## ZnAgCuPt6 (Fmm2)
MACE-MPA-0 (machine-learned potential) results
Voigt–Reuss–Hill shear modulus: 62.74 GPa
Young's modulus E in the Hill approximation: 169.7 GPa
highest phonon frequency at q = 0 for the cell used in the calculation: 188.1 cm^-1
energy of mixing ΔE_mix (reference states: Pt6Cu2Zn and Pt6Ag2Zn, both in space group Fmmm): 11.79 meV atom⁻¹
Poisson's ratio νH in the Hill approximation: 0.352
polycrystalline longitudinal elastic wave velocity vl: 4.016 km/s

## In4Se3S (P3m1)
vdW-DF-C09 results
Voigt–Reuss–Hill shear modulus: 16.94 GPa
Young's modulus E in the Hill approximation: 43.35 GPa
C11: 66.11 GPa
C12: 25.01 GPa

## BeLi2GeSe4 (I-4)
MACE-MPA-0+D3(BJ) (machine-learned potential) results
Voigt–Reuss–Hill shear modulus: 18.92 GPa
Young's modulus E in the Hill approximation: 49.88 GPa
C11: 68.42 GPa
C12: 27.78 GPa
C13: 41.46 GPa
C33: 52.77 GPa

## GaIn5Co8Ru2 (I4/mmm)
PET-OMat-S (machine-learned potential) results
Voigt–Reuss–Hill shear modulus: 49.89 GPa
Young's modulus E in the Hill approximation: 133.6 GPa
highest phonon frequency at q = 0 for the cell used in the calculation: 237.3 cm^-1
energy of mixing ΔE_mix (reference states: RuCo4Ga3 and RuCo4In3, both in space group P4/mmm): 19.90 meV atom⁻¹
Poisson's ratio νH in the Hill approximation: 0.339
polycrystalline longitudinal elastic wave velocity vl: 4.635 km/s

## AgPd6Mn2 (C2/m)
PET-OMat-S (machine-learned potential) results
remark: not the ground state
Voigt–Reuss–Hill shear modulus: 46.60 GPa
Young's modulus E in the Hill approximation: 124.3 GPa
Poisson's ratio νH in the Hill approximation: 0.333
polycrystalline longitudinal elastic wave velocity vl: 4.273 km/s
shear sound speed (polycrystalline): 2.136 km/s
Debye temperature from elastic wave velocities: 286.3 K

## La4CSe3 (P2/c)
PET-OMat-S (machine-learned potential) results
Voigt–Reuss–Hill shear modulus: 36.53 GPa
Young's modulus E in the Hill approximation: 93.20 GPa
Poisson's ratio νH in the Hill approximation: 0.276
polycrystalline longitudinal elastic wave velocity vl: 4.355 km/s
shear sound speed (polycrystalline): 2.423 km/s
Debye temperature from elastic wave velocities: 268.3 K

## CaSr2O3 (Fddd)
MACE-MPA-0 (machine-learned potential) results
Voigt–Reuss–Hill shear modulus: 59.64 GPa
Young's modulus E in the Hill approximation: 146.2 GPa
Poisson's ratio νH in the Hill approximation: 0.225

## LuYGe2O7 (C2)
r2SCAN results
Voigt–Reuss–Hill shear modulus: 51.68 GPa
Young's modulus E in the Hill approximation: 136.9 GPa
energy of mixing ΔE_mix (reference states: Lu2Ge2O7 and Y2Ge2O7, both in space group C2/m): -2.301 meV atom⁻¹
Poisson's ratio νH in the Hill approximation: 0.325
polycrystalline longitudinal elastic wave velocity vl: 5.923 km/s
shear sound speed (polycrystalline): 3.017 km/s